Simulation summary

the study of doping limits (r²SCAN+rVV10, against HSE06's band edges) predicts that CsNa2As (Pmmn) has a p-type doping limit above the VBM of -0.15 eV and an n-type doping limit below the CBM of -0.67 eV. the study of doping limits (r²SCAN, against HSE06's band edges) gives rhombohedral LiGeS (R-3m) a p-type doping limit above the VBM of -0.23 eV and an n-type doping limit below the CBM of -0.73 eV.